Calculated properties

Within PBE+D3(BJ), α-beryllium dibromide (-1.2% strain applied along the [001] axis) is found to have a distance from Be to its farthest first-shell neighbor of 2.186 Å and a mean transverse normal strain of 0.272 %.

Within GGA-PBEsol, BeInN (space group Cmce) is found to have a distance from Be to its farthest first-shell neighbor of 1.686 Å.

Within r2SCAN+D3(BJ), ordered BeI1.25Br0.75 (space group P1) (0.5 GPa) is found to have a distance from Be to its farthest first-shell neighbor of 2.416 Å and a ΔV/V of -4.761 %.

Within r²SCAN, Be3HgS2Se2 (space group Pmm2) (biaxially strained by +2% in the (010) plane) is found to have a distance from Be to its farthest first-shell neighbor of 2.272 Å and a lattice strain perpendicular to the (010) planes of -1.166 %.

SiS2-type beryllium dichloride was studied in r2SCAN+D3(BJ), where its distance from Be to its farthest first-shell neighbor equals 2.026 Å.

CdZnBe10O12 (space group P1) (biaxially strained by +2% in the (010) plane) was studied in GGA-PBE, where its distance from Be to its farthest first-shell neighbor equals 1.915 Å and its lattice strain perpendicular to the (010) planes equals -1.450 %.